Calculated properties

compound & system & method & remark & stable charge across the gap of amorphous In2O3 [e] \\
\hline
Hf replacing In near the interface of an amorphous HfO2 layer on amorphous In2O3 & 4.1 Å from interface 1 in a-In2O3, coordinated by 6 O & HISS & one site in one model; shallow levels aren't counted & 1 \\